Calculated properties

Task: estimate the r²SCAN result for monoclinic CoAsTe (P21/c).
Answer: ε2^inter(3 eV) 24 and ε2^inter(5 eV) 9.6

Q: What does r²SCAN give for orthorhombic ZrRhAl (Pnma)?
A: The ε2^inter(0.5 eV) is 42, the ε2^inter(0.75 eV) is 45, the ε2^inter(1 eV) is 45, the ε2^inter(1.25 eV) is 33, the ε2^inter(1.5 eV) is 27 and the ε2^inter(2 eV) is 22.